Calculated properties

We ran mTASK on the CoFe2NiPt2(110) surface (P4mm) (5.6 Å film) and found that its net magnetization is 1.7 μB per atom. When the ClGdO3Se(010) surface (Pnma) (7.0 Å film) is calculated with HISS, the net magnetization is 1.2 μB per atom. When the F6GaInMn(11-20) surface (P312) (8.1 Å film) is calculated with r²SCAN+rVV10, the net magnetization is 0.6 μB per atom. We ran WC on Cl5NiRb2 (I4mm) and found that its net magnetization is 0.1 μB per atom. When FeNS (Pmn2_1) is calculated with MS1, the net magnetization is 0.3 μB per atom. We ran HSE06 on the (10-10) surface of RbNiBr3 (P63/mmc) (6.3 Å film) (remark: not the ground state) and found that its net magnetization is 0.4 μB per atom. When CoMn2O4S2 (Cm) is calculated with rVV10, the net magnetization is 0.6 μB per atom. When Hf5Mn4Ga (P4/mmm) is calculated with PBEsol, the net magnetization is 0.2 μB per atom. We ran BEEF-vdW on Sr2FeO3Br (P4/nmm) and found that its net magnetization is 0.7 μB per atom. We ran r²SCAN on FeO (iron(II) oxide) (Fm-3m) and found that its net magnetization is 2.0 μB per atom. When HoOF (holmium oxyfluoride) (R-3m) is calculated with EV93, the net magnetization is 1.3 μB per atom. We ran r²SCAN on the CoFePd4(101) surface (P4/mmm) (10.5 Å film) and found that its net magnetization is 1.1 μB per atom. We ran PBEsol on the BrCl5Cs2Os(100) surface (I4mm) (10.9 Å film) and found that its net magnetization is 0.2 μB per atom. We ran HSE06+D3(BJ) on MnRuSe2 (P-4m2) (remark: doubtful) and found that its net magnetization is 0.4 μB per atom. When a freestanding sheet of S3Se5Sn3V (Pm) (1 layer) is calculated with rVV10, the net magnetization is 0.1 μB per atom. When Ag3Ti2 (P4/nmm) is calculated with PBEsol+SOC, the net magnetization is 0.1 μB per atom. When F6HfMn (R-3) is calculated with r²SCAN, the net magnetization is 0.6 μB per atom. We ran PBEsol on the (110) surface of Zr5RuCo4 (P4/mmm) (6.7 Å film) and found that its net magnetization is 0.0 μB per atom. When AlFeMn (P4/nmm) is calculated with LDA, the net magnetization is 0.5 μB per atom. We ran PBEsol+SOC on the ClO3SeSm(010) surface (Pnma) (7.1 Å film) and found that its net magnetization is 0.8 μB per atom. We ran AM05 on O6RuSr2Ti (Fm-3m) and found that its net magnetization is 0.2 μB per atom. We ran r²SCAN+rVV10 on the FeRhS4(010) surface (P2_1/c) (11.0 Å film) and found that its net magnetization is 0.2 μB per atom. We ran WC on Al2Co5Ni (Amm2) and found that its net magnetization is 0.8 μB per atom. When the CNaNpO5(100) surface (Pmn2_1) (4.9 Å film) is calculated with HSE06, the net magnetization is 0.2 μB per atom. When a (100)-oriented film of Rh7V3 (about 13 Å thick ({110} on the underlying cubic axes), with Co for the outermost Rh) is calculated with r²SCAN (remark: doubtful), the net magnetization is 0.1 μB per atom. We ran PBEsol on the NaS2Tb(11-20) surface (R-3m) (4.0 Å film) and found that its net magnetization is 1.5 μB per atom. When the (11-20) surface of TlMnSbI6 (P312) (15.0 Å film) is calculated with PBEsol, the net magnetization is 0.6 μB per atom. When the (100) surface of KMnTe2 (I-4m2) (6.4 Å film) is calculated with PBEsol, the net magnetization is 1.0 μB per atom. When Cl3LiMn (R-3) is calculated with PBEsol, the net magnetization is 1.0 μB per atom. When the (11-20) surface of BaCoF6 (R-3m) (7.3 Å film) is calculated with HSE06, the net magnetization is 0.6 μB per atom. When the (010) surface of Co2PtNi4 (Imm2) (5.2 Å film) is calculated with PBEsol, the net magnetization is 1.0 μB per atom. We ran HSE12 on Cu3GeO4 (Pmn2_1) and found that its net magnetization is 0.1 μB per atom.